DFT results

Calculations on VW2AlC2 (P6_3/mmc) with PBEsol+DMFT yield a largest long-lived d-shell local moment in the paramagnetic state of 0.207 μB, a highest instantaneous on-site magnetic moment of the d electrons of 1.749 μB and a quasiparticle mass enhancement factor m*/m_b of 1.109. Calculations on BaIn4Sb2 (C2/m) with AM05 yield a density of states N(E) averaged over approximately E_F ± 0.2 eV of 0.307 states/eV per atom. With DFT-r2SCAN, we obtain for ordered Ga0.5Al0.5As0.75Sb0.25 (P3m1) a harmonic mean of the directional hole effective masses of 0.182 m_e, a polycrystalline shear modulus in the Voigt-Reuss-Hill approximation of 41.54 GPa, a Young's modulus E in the Hill approximation of 103.5 GPa, an elastic stiffness constant C11 of 129.0 GPa and an elastic stiffness constant C12 of 43.57 GPa. Calculations on RhAgNiAl5 (P3m1) with SCAN yield a density of states N(E) averaged over approximately E_F ± 0.2 eV of 0.227 states/eV per atom. With vdW-DF-C09, we obtain for V2ReS6 (Cm) a formation energy from the elements of -1.2 eV atom⁻¹. With DFT-PBEsol, we obtain for Al7AsSb6 (I-4m2) a Debye temperature Θ_D from the average sound velocity of 291.7 K. Calculations on ZnCu2Al2Se6 (P1) with DFT-r2SCAN yield a formation energy from the elements of -0.6 eV atom⁻¹. Calculations on K2CdSnBr6 (R3) with optB88-vdW yield a harmonic mean of the directional hole effective masses of 0.840 m_e. Calculations on Cd3Cu2O5 (Immm) (on the lattice of Ca3Cu2O5) with DFT-PBEsol yield a density of states N(E) averaged over approximately E_F ± 0.2 eV of 0.256 states/eV per atom. With DFT-r2SCAN, we obtain for ordered In0.4Al0.6P (R3m) (+1.5% biaxial strain in the (10-10) plane, other dimensions held) a computed band gap of 1.4 eV. With TM, we obtain for CrMoRu6 (P-6m2) (+2% uniaxial strain along [11-20]) a density of states N(E) averaged over approximately E_F ± 0.2 eV of 1.093 states/eV per atom. With DFT-r2SCAN, we obtain for Rb2NaZnF6 (I4/mmm) (on the lattice of K2NaZnF6) a computed band gap of 0.0 eV.